r2SCAN run on beryllia (BeO) (P63mc, hexagonal), 1/3[1-100](0001) slip, cut through the narrowly spaced double layer, i.e. the glide set (remark: not checked against measurements) finished: γus (normal relaxation only) = 1735 mJ/m², fraction of the full slip at which the generalized stacking fault energy peaks, relaxed only along the normal = 0.5, ideal shear strength (atoms relaxed only normal to the slip plane) = 35.32 GPa, generalized stacking fault energy (GSFE) at the end of the slip path, relaxed only normal to the fault plane = 75.1 mJ/m²
LDA on r²SCAN geometries run on magnesia (MgO) (Fm-3m, cubic), 1/2[1-10](110) slip, 2% biaxial compressive strain in the plane (remark: not checked against measurements) finished: γus (normal relaxation only) = 1315 mJ/m²
PBEsol on r²SCAN geometries run on gallium(III) phosphide (GaP) (P63mc, hexagonal), 1/3[-1-123](11-22) slip, interlayer distance across the slip plane: 1.23 Å (remark: not checked against measurements) finished: γus (normal relaxation only) = 2028 mJ/m²
r2SCAN run on titanium (Ti) (P63/mmc, hexagonal), 1/3[-1-123](11-22) slip (remark: not checked against measurements; this method probably overstates the magnetism) finished: γus (normal relaxation only) = 1205 mJ/m², fraction of the full slip at which the generalized stacking fault energy peaks, relaxed only along the normal = 0.67, ideal shear strength (atoms relaxed only normal to the slip plane) = 10.12 GPa